Calculated properties

With r2SCAN meta-GGA, we obtain for TaMnB2 (Pnma) a shear modulus of 181 GPa and a tensile modulus of 437 GPa.
With r2SCAN meta-GGA, we obtain for SnO2 (I4/m) a shear modulus of 37 GPa and a tensile modulus of 99 GPa. In experiments on SnO2 (P42/mnm), the shear modulus is 98 GPa (polycrystal, 293 K) and the Young's modulus is 263 GPa (298 K).
Calculations on Mn2NbAl (Fm-3m) with r2SCAN meta-GGA yield a shear modulus of 63 GPa and a tensile modulus of 157 GPa.
With r2SCAN meta-GGA, we obtain for magnesium selenide (Pnma) a shear modulus of 12 GPa and a tensile modulus of 32 GPa.
With r2SCAN meta-GGA, we obtain for α-beryllium sulfate a shear modulus of 37 GPa and a tensile modulus of 83 GPa.
With r2SCAN meta-GGA, we obtain for BeB2O4 (Cc) a shear modulus of 175 GPa and a tensile modulus of 424 GPa.
Calculations on ScMoCrMn3 (P63mc) with r2SCAN meta-GGA yield a shear modulus of 75 GPa and a tensile modulus of 174 GPa.
With r2SCAN meta-GGA, we obtain for LuScVFe3 (P63mc) a shear modulus of 55 GPa and a tensile modulus of 137 GPa.
Calculations on ZrNbFe4 (F-43m) with r2SCAN meta-GGA yield a shear modulus of 87 GPa and a tensile modulus of 218 GPa.
With r2SCAN meta-GGA, we obtain for Li3Ni2As2Cl (I4/mmm) a shear modulus of 23 GPa and a tensile modulus of 59 GPa.
Calculations on YMn2Cu2As2Te2 (P-3m1) with r2SCAN meta-GGA yield a shear modulus of 15 GPa and a tensile modulus of 39 GPa.
Calculations on Fe13Pt3 (Amm2) with r2SCAN meta-GGA yield a shear modulus of 64 GPa and a tensile modulus of 173 GPa.
Calculations on MgB4O6F2 (P41212) with r²SCAN+rVV10 yield a shear modulus of 67 GPa and a tensile modulus of 164 GPa.
Calculations on NbV2Si (P42/mmc) with r2SCAN meta-GGA yield a shear modulus of 87 GPa and a tensile modulus of 228 GPa.
With r²SCAN+U, we obtain for O3-LiVO2 a shear modulus of 82 GPa and a tensile modulus of 203 GPa.
Calculations on Nb3V2Te4 (C2/m) with DFT (PBEsol) yield a shear modulus of 50 GPa and a tensile modulus of 128 GPa.
Calculations on MgCuAs (P4/nmm) with r2SCAN meta-GGA yield a shear modulus of 39 GPa and a tensile modulus of 101 GPa.
With r2SCAN meta-GGA, we obtain for Zr3Ge (P42/n) a shear modulus of 57 GPa and a tensile modulus of 148 GPa.
Calculations on Ba2Sr2MnFeTaWO12 (Cc) with r2SCAN meta-GGA yield a shear modulus of 66 GPa and a tensile modulus of 168 GPa.
Calculations on Li2Mn2Te3 (P-3m1) with r²SCAN+rVV10 yield a shear modulus of 12 GPa and a tensile modulus of 30 GPa.
Calculations on double perovskite Nd2CoMnO6 with r²SCAN+U yield a shear modulus of 78 GPa and a tensile modulus of 204 GPa.
With r²SCAN+rVV10, we obtain for B13As3 (P1) a shear modulus of 157 GPa and a tensile modulus of 361 GPa.
With r²SCAN+U, we obtain for V3O4F2 (Pmn21) a shear modulus of 88 GPa and a tensile modulus of 229 GPa.
With r2SCAN meta-GGA, we obtain for MnPd8 (I4/mmm) a shear modulus of 63 GPa and a tensile modulus of 169 GPa.
With r²SCAN+rVV10, we obtain for YTiF7 (Pmmn) a shear modulus of 27 GPa and a tensile modulus of 70 GPa.
Calculations on SbAs (R-3m) with r²SCAN+rVV10 yield a shear modulus of 30 GPa and a tensile modulus of 74 GPa.
Calculations on Tl3LuCd4Zn6Mn2Sc2S18 (R-3m) with r2SCAN meta-GGA yield a shear modulus of 26 GPa and a tensile modulus of 68 GPa.
With r²SCAN+rVV10, we obtain for In4As3P (P-43m) a shear modulus of 30 GPa and a tensile modulus of 77 GPa.
With r2SCAN meta-GGA, we obtain for TaWMn3Si (P63mc) a shear modulus of 146 GPa and a tensile modulus of 362 GPa.
With r²SCAN+rVV10, we obtain for bismuth selenide (P21/c) a shear modulus of 15 GPa and a tensile modulus of 40 GPa. In the lab, Bi2Se3 (R-3m) shows a Young's modulus of 58.6 GPa (thin film on sapphire, approximate value).
Calculations on Co8Ge (I4/mmm) with r2SCAN meta-GGA yield a shear modulus of 85 GPa and a tensile modulus of 223 GPa.
Calculations on Ca2CoPd2Si (C2/m) with DFT (PBEsol) yield a shear modulus of 49 GPa and a tensile modulus of 127 GPa.